{"formula": "K3SbO4", "sg": "P2/c, monoclinic", "xc": "the RPA on the volume (on r2SCAN's orbitals)", "RPA equilibrium volume [Å3/atom]": 16.08}
{"formula": "FeCo2", "sg": "P4/mmm", "case": "(102) surface", "xc": "DFT (r2SCAN)", "work function Φ [eV]": 4.47}
{"formula": "BaBeSiO4", "sg": "Cm, monoclinic", "xc": "DFT (r2SCAN)", "modulus of elasticity in shear [GPa]": 34, "E-modulus [GPa]": 91}
{"formula": "Cu2CoSiO5", "sg": "C2/m, monoclinic", "case": "double counting: fixed, bands: pbesol, kelvin: 600", "xc": "PBEsol+DMFT at 600 K with a fixed double counting", "DMFT magnetic-ion character of the band-edge states (lesser of the two edge values, 0 if there is no gap or a broad band defines it) [%]": 39}
{"formula": "diamond cubic silicon", "sg": "Fd-3m, cubic", "xc": "hybrid DFT (HSE06)", "net magnetization [μB per atom]": 0.00}
{"formula": "Cs2LiBr3", "sg": "Cmcm, orthorhombic", "xc": "r2SCAN+rVV10", "net magnetization [μB per atom]": 0.00}
{"formula": "antiperovskite Cr3GaN", "sg": "Pm-3m, cubic", "xc": "DFT-PBEsol", "modulus of elasticity in shear [GPa]": 127, "E-modulus [GPa]": 328}
{"formula": "ZnAlON", "sg": "Pmc21", "case": "(120) surface", "xc": "DFT (r2SCAN)", "E_surf [J/m2]": 1.92}
{"formula": "Mn5ZnGa4", "sg": "P4/mmm, tetragonal", "xc": "DFT (r2SCAN)", "enthalpy of formation [eV/atom]": -0.20}
{"formula": "Ta3Al2Si4", "sg": "Fddd, orthorhombic", "xc": "DFT (r2SCAN)", "K_0 [GPa]": 179}
{"formula": "Os5AlSi4", "sg": "P4/mmm, tetragonal", "xc": "DFT (r2SCAN)", "enthalpy of formation [eV/atom]": -0.40}
{"formula": "Be2(BO3)F", "sg": "R-3c, rhombohedral", "xc": "DFT (r2SCAN)", "K_0 [GPa]": 132}